First-principles data

a-SiO2 with an OH site density of 4.1 sites/nm², RuO4 adsorbed on a full inhibitor layer of octylphosphonic acid (bound by OctPO3H2 + OH* → PC8H18O3* + H2O; 4.1 per nm²), less one molecule per cell,, 1.45 nm² cell by transition-state theory on r²SCAN+rVV10 (remark: not checked against measurements; one patch of a glass that a learned potential made; the reference layer relaxed to a lower form; the slab has a lower form; with estimated vibrations) -> Arrhenius activation energy for molecular desorption (250 °C) 0.49 eV, log₁₀ of the Arrhenius prefactor for desorption of the intact molecule, in s⁻¹, at 250 °C 15.4, log10 k_des (k_des in s⁻¹) for desorption of the intact molecule at 150 °C 9.5, log10 k_des (k_des in s⁻¹) for desorption of the intact molecule at 250 °C 10.6, log10 k_des (k_des in s⁻¹) for desorption of the intact molecule at 350 °C 11.4